Computed values

## copper diffusion along the Σ5 (310)[001] symmetric tilt grain boundary in fcc rhodium
RPBE results
remark: the same calculation in r2SCAN missed its lab check
energy difference between substitutional Cu and the most stable state of Cu there: 0.00 eV
energy of the Cu_Rh–v_Rh pair above the most favourable Cu configuration there: 1.20 eV
relative energy of the Cu interstitial or interstitialcy, referenced to the most stable Cu state there: 0.45 eV